{"compound": "amorphous AlF₃", "system": "reaction Al* + 3 F* + 2 Al(CH3)3(g) → Al vacancy + 3 AlF(CH3)2(g) at a top Al atom (originally bonded to 5 F), surface area of 1.39 nm² per cell", "method": "rev-vdW-DF2//r2SCAN+rVV10", "remark": "r2SCAN+rVV10 missed its lab check on which materials etch; one site of one small amorphous model", "overall reaction energy per removed atom [eV]": 3.11}
{"compound": "fluorinated beta-Ga₂O₃(010), 11.6 F/nm²", "system": "reaction Ga* + 3 F* + 3 SiBr4(g) → Ga vacancy + GaBr3(g) + 3 SiFBr3(g) at a top Ga atom (originally bonded to 3 F and 2 O), surface area of 1.37 nm² per cell", "method": "rev-vdW-DF2//r2SCAN+rVV10", "remark": "r2SCAN+rVV10 missed its lab check on which materials etch; the surface is metastable, as it has a lower form", "overall reaction energy per removed atom [eV]": 1.01}
{"compound": "fluorinated w-ZnO(10-10) (11.9 F/nm²)", "system": "reaction Zn* + 2 F* + 2 PMe3(g) → Zn vacancy + ZnF2(PMe3)2(g) at a top Zn atom (originally bonded to 4 F and 1 O), surface area of 1.34 nm² per cell", "method": "r2SCAN+rVV10", "remark": "not checked against measurements; the surface is metastable, as it has a lower form", "overall reaction energy per removed atom [eV]": 0.64}
{"compound": "bare (0001) surface of α-Al₂O₃", "system": "reaction Al* + 3 CH3OH(g) → Al vacancy holding 3 H + Al(OCH3)3(g) at a top Al atom (originally bonded to 3 O), surface area of 1.37 nm² per cell", "method": "ωB97M-V//r2SCAN+rVV10", "remark": "r2SCAN+rVV10 missed its lab check on which materials etch", "overall reaction energy per removed atom [eV]": -0.37}
{"compound": "Cl-terminated (-111) surface of monoclinic HfO₂ with 9.2 Cl atoms per nm²", "system": "reaction Hf* + 4 Cl* + 2 Hacac(g) → Hf vacancy + HfCl2(acac)2(g) + 2 HCl(g) at a top Hf atom (originally bonded to 4 O and 3 Cl), surface area of 1.31 nm² per cell", "method": "RPBE//r2SCAN+rVV10", "remark": "r2SCAN+rVV10 missed its lab check on which materials etch; includes the strain of a crowded layer; may include a rearrangement of the surface", "overall reaction energy per removed atom [eV]": -2.67}
{"compound": "amorphous HfF4", "system": "reaction Hf* + 4 F* + HNMe2(g) → Hf vacancy + HfF3(NMe2)(g) + HF(g) at a top Hf atom (originally bonded to 6 F), 1.39 nm² cell", "method": "RPBE//r2SCAN+rVV10", "remark": "r2SCAN+rVV10 missed its lab check on which materials etch; one site of one small amorphous model", "overall reaction energy per removed atom [eV]": 1.88}
{"compound": "β-ZrF₄(100) carrying one extra ZrF₄ formula unit", "system": "reaction Zr* + 4 F* + CH3OH(g) → ZrF3(OCH3)(g) + HF(g) at the added Zr atom (originally bonded to 6 F), surface area of 1.54 nm² per cell", "method": "RPBE//r2SCAN+rVV10", "remark": "r2SCAN+rVV10 missed its lab check on which materials etch", "overall reaction energy per removed atom [eV]": 0.21}
{"compound": "NiCl2(10-14) with one added NiCl2 unit", "system": "reaction Ni* + 2 Cl* + TMEDA(g) → NiCl2(TMEDA)(g) (TMEDA = tetramethylethylenediamine) at the added Ni atom (originally bonded to 4 Cl), 1.44 nm² cell", "method": "RPBE//r2SCAN+rVV10", "remark": "not checked against measurements; its electronic state is in doubt", "overall reaction energy per removed atom [eV]": -1.05}